We ran r²SCAN+rVV10 on a zero-bias junction of w-Al0.67Sc0.33N(0001) with Ti-terminated TiN(111) on both sides (8 cation planes thick, ordered alloy with zigzag chains of the rarer cation, rock-salt TiN strained to fit the film, abrupt single-domain model, polarized from bottom to top, with one added H atom in the layer of cation plane 6 from the bottom, one per 55 Å², neutral cell, planes counted from the interface that the polarization points away from) (remark: not checked against measurements; the electrode is strained by up to 5.6%) and found that its mean net Bader charge on the cations of cation layer 7 is 2.22 e and its mean net Bader charge on the cations of cation layer 8 is 1.69 e. We ran r²SCAN+rVV10 on (001)-oriented polar orthorhombic HfO2 (space group Pca2_1) between short-circuited titanium-terminated TiN(111) electrodes (8 cation planes thick, rock-salt TiN strained to fit the film, abrupt single-domain model, polarization counted from cubic fluorite, polarized from bottom to top, with one O moved from the film's outermost layer into the electrode at the top interface, one per 79 Å², neutral cell, planes counted from the interface that the polarization points away from) (remark: not checked against measurements; an electrode reconstructed; the defect may be spread over several sites) and found that its mean net Bader charge on the cations of cation layer 7 is 2.64 e and its mean net Bader charge on the cations of cation layer 8 is 1.92 e. When (001)-oriented polar orthorhombic Hf0.5Zr0.5O2 (space group Pca2_1) between short-circuited tantalum-terminated TaN(111) electrodes (8 cation planes thick, ordered alloy, rock-salt TaN strained to fit the film, abrupt single-domain model, polarization counted from cubic fluorite, with 1/2 O added for each outermost cation at its top interface, polarized toward the top interface, planes counted from the interface that the polarization points away from) is calculated with r²SCAN+rVV10 (remark: not checked against measurements; an electrode reconstructed), the mean net Bader charge on the cations of cation layer 7 is 2.66 e and the mean net Bader charge on the cations of cation layer 8 is 2.42 e. We ran r²SCAN+rVV10 on a short-circuited Mo(110)/wurtzite Al0.67Sc0.33N(0001)/Mo(110) capacitor (8 cation planes thick, ordered alloy with zigzag chains of the rarer cation, bcc Mo strained to fit the film, abrupt single-domain model, polarized from bottom to top, with one N vacancy in the layer of cation plane 7 from the bottom, one per 83 Å², neutral cell, planes counted from the interface that the polarization points away from) (remark: not checked against measurements) and found that its mean net Bader charge on the cations of cation layer 7 is 2.06 e and its mean net Bader charge on the cations of cation layer 8 is 2.00 e. We ran r²SCAN+rVV10 on (001)-oriented polar orthorhombic Hf0.5Zr0.5O2 (space group Pca2_1) between short-circuited titanium-terminated TiN(111) electrodes (8 cation planes thick, ordered alloy, rock-salt TiN strained to fit the film, single domain, polarization counted from cubic fluorite, with Ga in place of all the outermost cations and 1/2 O removed for each outermost cation at its top interface, polarized toward the top interface, planes counted from the interface that the polarization points away from) (remark: not checked against measurements; an interface reacted) and found that its mean net Bader charge on the cations of cation layer 7 is 2.67 e and its mean net Bader charge on the cations of cation layer 8 is 0.71 e. We ran r²SCAN+rVV10 on a short-circuited Mo(110)/Hf0.5Zr0.5O2(001)/Mo(110) capacitor with a polar Pca2_1 film (8 cation planes thick, ordered alloy, bcc Mo strained to fit the film, abrupt single-domain model, polarization counted from cubic fluorite, with Ti in place of the metal of the electrode's first plane at its top interface, polarized toward the top interface, planes counted from the interface that the polarization points away from) (remark: not checked against measurements) and found that its mean net Bader charge on the cations of cation layer 7 is 2.63 e and its mean net Bader charge on the cations of cation layer 8 is 1.88 e. When a short-circuited Mo(110)/ZrO2(001)/Mo(110) capacitor with a polar Pca2_1 film (8 cation planes thick, bcc Mo strained to fit the film, abrupt single-domain model, polarization counted from cubic fluorite, with 1/2 H added for each outermost cation at its top interface, polarized toward the top interface, planes counted from the interface that the polarization points away from) is calculated with r²SCAN+rVV10 (remark: not checked against measurements), the mean net Bader charge on the cations of cation layer 7 is 2.67 e and the mean net Bader charge on the cations of cation layer 8 is 2.35 e.